Co3Si2 in P-3m1, (0001) surface, 9.3 Å film by DFT (PBEsol) => surface energy σ 2.18 J/m^2
Ga₃MgBa(1 0 0) slab in No. 119, 6.8 Å slab by DFT (PBEsol) => density of states within about 0.2 eV of the Fermi energy 0.729 states/eV per atom